DFT results

low-density a-InGaZnO4 model with ρ = 5.24 g·cm⁻³, O atom (neighbours Ga at 1.87 Å (which has 4 O), Zn at 2.02 Å (3 O), In at 2.06 Å (4 O); 2.64 Å from the defect) at an O vacancy holding one H (charge +1; as H on metal; the missing O was bonded to 2 Ga and 1 Zn; nearest metals Ga at 1.7 Å, Zn at 1.8 Å, Ga at 2.8 Å, Zn at 3.4 Å and Ga at 3.7 Å) by LAK on r2SCAN geometries (remark: such values missed their lab check; a learned potential made the glass; the structure isn't a minimum in HSE06; includes a lasting rearrangement of the glass) -> ¹⁷O quadrupolar coupling constant C_Q 6.16 MHz, electric field gradient asymmetry parameter 0.39